With HSE, we obtain for the N$_{\mathrm{O}}$ defect in periclase (MgO) (charge 0, spin 1/2, about D3d symmetry, nucleus: Mg with 5 O at 2.07 to 2.12 Å and 1 N at 2.14 Å, 2.14 Å from the atom with the most spin, mean of 6 alike) a quadrupole coupling eQVzz/h of ²⁵Mg of -2.57 MHz, a field-gradient asymmetry η of 0.23, a net spin on the atom (in its Voronoi cell) of 0.011 electrons, a net p spin on the atom (in its PAW sphere) of 0.002 electrons and a net d spin on the atom (in its PAW sphere) of 0.002 electrons. Calculations on gaseous Ga(allyl)Me (name: (allyl)(methyl)gallium) with ωB97M-V//ωB97X-D3(BJ) (remark: not checked against measurements) yield a vertical ionization energy of 6.89 eV, an adiabatic ionization energy of 5.89 eV, a vertical electron affinity of 0.85 eV, an adiabatic electron affinity of 1.31 eV and an anion vertical detachment energy of 1.63 eV. With r2SCAN on r2SCAN+rVV10 geometries, we obtain for a freestanding (100)-oriented Hf$_{0.5}$Zr$_{0.5}$O$_2$ thin film 3 cation layers thick, cut from the ferroelectric orthorhombic Pca2_1 phase (c-axis bulk polarization, alternating hafnium and zirconium planes, uncovered surfaces, face polarity assigned as cut) (remark: not checked against measurements) an energy of the crystal that it was cut from relative to the bulk monoclinic (P21/c) phase of 54.6 meV per cation. Calculations on a freestanding (100)-oriented HfO$_2$ thin film 6 cation layers thick, cut from the ferroelectric orthorhombic Pca2_1 phase (polar direction c, at the film's own equilibrium in-plane lattice, areas of the bulk-truncated cell, no surface passivation) with PBEsol on r2SCAN+rVV10 geometries (remark: not checked against measurements; the film left that phase as it relaxed, and what it became depends on the search) yield an excess energy per surface area (mean of both faces, relative to the crystal) of 1.180 J/m², an energy relative to the bulk monoclinic (P21/c) phase of 370.0 meV per cation and a magnitude of the difference between its faces' vacuum levels of 0.00 eV. Calculations on an O vacancy with added NH near the interface of amorphous Al$_2$O$_3$ on amorphous InGaZnO$_4$ (distance from interface 1 into the amorphous InGaZnO$_4$: 0.2 Å) with HISS (remark: one site in one model; a metastable level in HSE06; the glass itself may hold the carrier; includes a wider rearrangement of the stack; the same calculation in HSE06 missed its lab check) yield a transition level above valence band of amorphous InGaZnO4 (+2/+1) of 2.57 eV. Calculations on AlHMe2 adsorbed on bare Ru(0001) (coverage 0.99 per nm², reacted: split into AlCH4 (on Ru) and CH3 (on Ru), 1 Al-C bond opened) with r2SCAN+rVV10 (remark: this method missed its lab check; counts from the monomer, though the vapour can be largely dimers; other products may be lower) yield a reactive adsorption energy from the gas (negative if exothermic) of -3.78 eV. With r2SCAN-D4//ωB97X-D3(BJ), we obtain for the gas-phase dissociative ionization e⁻ + S(OH)(OiPr) → S(OiPr)⁺ + OH + 2 e⁻ (remark: not checked against measurements) a thermochemical threshold energy at 0 K of 11.22 eV. With r2SCAN+rVV10, we obtain for the band of the bend of OH bonded to Hf and Zr (mixed with the Hf-O stretch of OH bonded to Hf and Zr; the 3rd highest in wavenumber of 3 such; one mode per cell) at the reacting site after the step O-H* + HfCl4 → O-HfCl3* + HCl on hydroxylated m-ZrO$_2$($\bar{1}$11) with 4.5 bridging OH/nm² (cell area 1.3 nm²) (remark: not checked against measurements; the product may have lower forms) an infrared intensity (per cell, field normal to the surface) of 6.2 km/mol. With r2SCAN+rVV10, we obtain for rutile TiO2 ((100) film strained 25% of the way to the lattice of RhO2, space group Pnnm, the ideal rutile cell's axes) (remark: not checked against measurements) a lattice constant a of 4.574 Å, a lattice constant b of 4.556 Å, a lattice constant c of 2.984 Å and a volume per formula unit of 31.09 Å³. Calculations on initially bare Mo(100), after adsorbing 5.1 Cl per nm² (0.79 nm² cell) with r2SCAN+rVV10 (remark: a rebuilt layer, which a real surface needn't reach; from a provisional projection; r2SCAN+rVV10's magnetism here may be an artefact) yield a mean ICOHP of the intact back bonds to Mo before the modification (surface Mo bonded to 1 Cl of the added atoms) of -2.24 eV and a mean ICOHP of the intact back bonds to Mo after the modification (surface Mo bonded to 1 Cl of the added atoms) of -1.89 eV. Calculations on aqueous [La(C4H4O6)(H2O)7]⁺ (capped square antiprismatic, singlet, ligand bound by 2 carboxyl O, protonated at alcohol O ×2; ligand, in any protonation state: L-tartrate) with ωB97M-V/SMD//B3LYP-D4 with no outer waters yield a HOMO energy of -9.682 eV, a LUMO energy (may be a diffuse state) of 0.323 eV, a continuum solvation energy of -582.1 kJ/mol and a dipole moment (about the center of mass) of 33.31 D. Calculations on an O atom (bonded to 1 In and 2 Zn; 3.25 Å from the defect) at interstitial H (charge -1; as a hydroxyl; nearest metals Zn at 2.5 Å, Zn at 2.5 Å, In at 2.6 Å, Ga at 2.7 Å and Ga at 2.9 Å) in InGaZnO$_4$ (amorphous, low density, 5.53 g/cm³) with HSE06 on r2SCAN geometries (remark: such values missed their lab check; a learned potential made the glass; metals trap two of the electrons, and in HSE06 such forms are almost never as stable as charge +1) yield a quadrupole coupling C_Q of ¹⁷O of 3.15 MHz. Calculations on substitutional N at the O site in a-InGaZnO with In:Ga:Zn = 1:1:2 (O site with d(O–Ga) = 1.88 Å and d(O–Zn) = 2.02, 2.07, 2.08 Å in the defect-free cell) with HSE (remark: a learned potential made the glass; not checked against measurements, and a related check on crystals missed; one site in one model; may include the glass's own relaxation; includes a lasting rearrangement of the glass) yield a transition level above valence band (+1/-1) of 0.98 eV. With HSE06 at r2SCAN's lattice, we obtain for the (N$_{\mathrm{O}}$ + H$_{\mathrm{i}}$) complex in HfSiO$_4$ (space group I4$_1$/amd, #141) (charge 0, C1 symmetry, local vibrational mode: the 3rd highest of 3, a bend or wag of H across its bond to N, in a phonon gap) (remark: its lab check passed, but had no case like this) a harmonic wavenumber of 801 cm-1. With ωB97M-V//ωB97X-D3(BJ), we obtain for gaseous AsO2I (name: iododioxoarsenic) (remark: not checked against measurements) a vertical ionization energy of 10.98 eV, an adiabatic ionization energy of 10.83 eV and an adiabatic electron affinity of 3.11 eV. Calculations on polar orthorhombic (Pca21) ZrO2 with Si on 3.12% of the cation sites and uncompensated vacancies on 3.12% of the O sites (stress-free, one quasi-random Zr31SiO62 cell, single domain, axis 1 the long one and 3 along the polarization as counted from fluorite) with r2SCAN+rVV10 (remark: not checked against measurements) yield a piezoelectric constant d33 of -4.7 pm/V, a piezoelectric constant d31 of -1.7 pm/V, a piezoelectric constant d32 of -1.8 pm/V, a piezoelectric constant d15 of -2.4 pm/V, a piezoelectric constant d24 of 10.6 pm/V and a piezoelectric constant d33,f of a clamped film (along c) of -5.86 pm/V.